First-principles data

Task: estimate the PBEsol on HSE06 geometries result for Sc on Al's site next to Y on Al's site in wurtzite AlN (P63mc) (charge -1, spin 1/2, about C1 symmetry, nucleus: Sc with 4 N at 2.04 to 2.11 Å, part of the defect and with the most spin) (remark: not checked against measurements; the sign means little, as η is near 1).
Answer: CQ(⁴⁵Sc) -14.3 MHz

Task: estimate the r²SCAN on HSE06 geometries result for Sc on Sn's site in rutile SnO2 (P42/mnm) (charge +1, spin 1, about C2v symmetry, nucleus: Sc with 6 O at 2.01 to 2.27 Å, part of the defect, 2.27 Å from the atom with the most spin) (remark: not checked against measurements).
Answer: CQ(⁴⁵Sc) -28.5 MHz

Task: estimate the r²SCAN on HSE06 geometries result for the Ti-Sc pair (Ti(Mg)–Sc(Mg)) in magnesium oxide (Fm-3m) (charge 0, spin 3/2, about C2v symmetry, nucleus: Sc with 6 O at 2.12 to 2.22 Å, part of the defect, 2.71 Å from the atom with the most spin) (remark: not checked against measurements).
Answer: CQ(⁴⁵Sc) -0.10 MHz

Q: What does r²SCAN on HSE06 geometries give for Sc on Ga's site next to a vacancy of Ga in wurtzite GaN (P63mc) (charge -2, spin 1/2, about C1 symmetry, nucleus: Sc with 4 N at 1.94 to 2.17 Å, part of the defect, 4.59 Å from the atom with the most spin) (remark: not checked against measurements; the sign means little, as η is near 1)?
A: The CQ(⁴⁵Sc) is 25.3 MHz.

Q: What does DFT-HSE06 give for Sc on Hf's site in monoclinic HfO2 (P21/c) (charge +1, spin 1, about C1 symmetry, nucleus: Sc with 7 O at 2.11 to 2.21 Å, part of the defect, 2.16 Å from the atom with the most spin) (remark: not checked against measurements; a lower, rearranged state exists)?
A: The CQ(⁴⁵Sc) is 9.43 MHz and the asymmetry parameter η is 0.87.

Q: What does DD-PBE0 on HSE06 geometries give for the Sc-Sc pair (Sc(Si)–Sc(Si)) in 4H-silicon carbide (4H polytype, charge -1, spin 1/2, on the quasi-cubic site of Si and the quasi-cubic site of Si, about C1 symmetry, nucleus: Sc with 4 C at 2.09 to 2.13 Å, part of the defect, 2.12 Å from the atom with the most spin) (remark: not checked against measurements; the sign means little, as η is near 1)?
A: The CQ(⁴⁵Sc) is -11.8 MHz.